N(CH₃)₂ elimination from Mo((CH₃)₃CN)2(N(CH₃)₂)2* to Mo((CH₃)₃CN)2(N(CH₃)₂)* + N(CH₃)₂* on Mo(110) with a CH₃ precoverage of 5.7 per nm², periodic surface cell of 1.75 square nanometres / r2SCAN+rVV10//rev-vdW-DF2 (remark: the same calculation in rev-vdW-DF2 missed its lab check on clean surfaces' barriers; the saddle has no imaginary mode on a rigid slab; getting through the layer probably has a higher barrier; it binds differently on the clean surface) / difference in gas-referenced transition-state energy between the covered and clean surfaces (covered − clean) 3.76 eV
reaction H2O2* → 2 OH* on Ir(111) precovered with 1.9 hfac per nm², 1.61 nm² cell, hfac: hexafluoroacetylacetonate / rev-vdW-DF2 (remark: this method missed its lab check on clean surfaces' barriers; the saddle has no imaginary mode on a rigid slab; the saddle is mainly another motion than the bond's breaking; the clean surface's cell may differ in width) / difference in gas-referenced transition-state energy between the covered and clean surfaces (covered − clean) -0.29 eV
the reaction Ru(Me-amd)2(CO)2* → Ru(CH3NC(CH3)NCH2)(Me-amd)(CO)2* + H* on Ru(0001) precovered with 5.0 CH3 per nm², 1.59 nm² cell, Me-amd: N,N'-dimethylacetamidinate / r2SCAN+rVV10//rev-vdW-DF2 (remark: the same calculation in rev-vdW-DF2 missed its lab check on clean surfaces' barriers; the clean surface was searched harder than the layer; it binds differently on the clean surface) / difference in gas-referenced transition-state energy between the covered and clean surfaces (covered − clean) 3.06 eV
reaction CO* → C* + O* on Si-terminated TaSi2(10-12) precovered with 5.9 O per nm², periodic surface cell of 1.53 square nanometres / RPBE//rev-vdW-DF2 (remark: the barrier may be too high, as the path starts above the reactants' lowest state; the surface itself rearranges) / difference in gas-referenced transition-state energy between the covered and clean surfaces (covered − clean) 0.09 eV
reaction Si2Cl6* → 2 SiCl3* on Si-terminated tetragonal MoSi2(112) precovered with 16.9 Si per nm², periodic surface cell of 1.24 square nanometres / optB88-vdW//rev-vdW-DF2 (remark: the same calculation in rev-vdW-DF2 missed its lab check on clean surfaces' barriers; the layer has a lower arrangement that the search missed; the surface itself rearranges; counts from the reactant's rearranged layer; a lower path, on which other bonds change too, may exist; the clean surface's value is doubtful; DFT didn't follow the whole path) / difference in gas-referenced transition-state energy between the covered and clean surfaces (covered − clean) 0.18 eV
dissociation of adsorbed CH₃OH into adsorbed CH₂OH and H on the Rh(111) surface precovered with 1.9 MeCp ligands per nm², periodic surface cell of 1.57 square nanometres / RPBE//rev-vdW-DF2 (remark: it binds differently on the clean surface; the clean surface's cell may differ in width) / difference in gas-referenced transition-state energy between the covered and clean surfaces (covered − clean) 0.12 eV
the reaction Al(N(CH3)2)3* → Al(N(CH3)2)2* + N(CH3)2* on Al/Ni-terminated NiAl(110) precovered with 3.0 (Cp) per nm², 1.64 nm² cell / rev-vdW-DF2 (remark: this method missed its lab check on clean surfaces' barriers; the layer rearranges into a higher form than its reference, and a lower one may exist; it binds differently on the clean surface) / difference in gas-referenced transition-state energy between the covered and clean surfaces (covered − clean) 2.20 eV
SiHCl₃* dissociation into SiCl₃* and H* on Si-terminated Mo₃Si(110) with 5.9 preadsorbed I atoms per nm², periodic surface cell of 1.35 square nanometres / optB88-vdW//rev-vdW-DF2 (remark: the same calculation in rev-vdW-DF2 missed its lab check on clean surfaces' barriers; the barrier may be too high, as the path starts above the reactants' lowest state; the layer rearranges into a higher form than its reference, and a lower one may exist; it binds differently on the clean surface; the clean surface's value is doubtful) / difference in gas-referenced transition-state energy between the covered and clean surfaces (covered − clean) 1.83 eV
fluorine transfer to the surface (WF₆* → WF₅* + F*) on tetragonal WSi₂(112) with Si termination and an initial Si adatom density of 14.5 nm⁻², periodic surface cell of 1.24 square nanometres / r2SCAN+rVV10//rev-vdW-DF2 (remark: the same calculation in rev-vdW-DF2 missed its lab check on clean surfaces' barriers; the search may have missed a lower arrangement of the layer; the saddle is mainly another motion than the bond's breaking; it binds differently on the clean surface; the clean surface's value is doubtful; the top lies below the separated reactants or products) / difference in gas-referenced transition-state energy between the covered and clean surfaces (covered − clean) 0.81 eV
the reaction Si2H6* → 2 SiH3* on Ni-terminated δ-Ni2Si(100) (axes b < a < c) precovered with 5.7 Cl per nm², 1.05 nm² cell / r2SCAN+rVV10//rev-vdW-DF2 (remark: the same calculation in rev-vdW-DF2 missed its lab check on clean surfaces' barriers; a lower path, on which other bonds change too, may exist; the clean surface was searched harder than the layer) / difference in gas-referenced transition-state energy between the covered and clean surfaces (covered − clean) 1.57 eV